{"compound": "trigonal GaAlAs2", "space_group": "P-3m1", "system": "zinc incorporated on the gallium sublattice, 1 of 9 replaced", "method": "optB88-vdW", "remark": "doubtful", "near-Fermi-level density of states (DOS, window half-width ≈ 0.4 eV) [states/eV per atom]": 0.395}
{"compound": "trigonal Y3Zr2N4", "space_group": "P-3m1", "system": "tin incorporated on the zirconium sublattice, 1 of 8 replaced", "method": "r2SCAN+rVV10", "near-Fermi-level density of states (DOS, window half-width ≈ 0.4 eV) [states/eV per atom]": 0.391}
{"compound": "zeta′-Au5Sn", "system": "rhodium incorporated on the tin sublattice, with 25% rhodium", "method": "vdW-DF3-opt1", "near-Fermi-level density of states (DOS, window half-width ≈ 0.4 eV) [states/eV per atom]": 0.381}
{"compound": "tetragonal BaCaSb", "space_group": "P4/nmm", "system": "neutral antimony-site vacancy, cell size N_atoms = 24", "method": "rMS-RPBEl", "near-Fermi-level density of states (DOS, window half-width ≈ 0.4 eV) [states/eV per atom]": 1.150}